According to r²SCAN, a Zn atom (bonded to 4 O; 2.56 Å from the defect) at interstitial H (charge -1; as a hydroxyl; nearest metals In at 2.5 Å, Zn at 2.6 Å, In at 2.6 Å, Ga at 2.8 Å and Zn at 2.8 Å) in melt-quenched amorphous InGaZnO4 (quench rate 3 K/ps) (remark: not checked against measurements; a learned potential made the glass; it may ionize in a larger cell; metals trap two of the electrons, and in HSE06 such forms are almost never as stable as charge +1; without the cell's charged background, about 0.2 eV higher per unit of positive charge; with the core hole its sign may differ) has an initial-state Zn 1s core-level binding energy shift relative to the Zn average in the defect-free film of 0.35 eV and a ΔE_B(Zn 1s, initial state) with respect to the same site in the defect-free cell of 0.47 eV.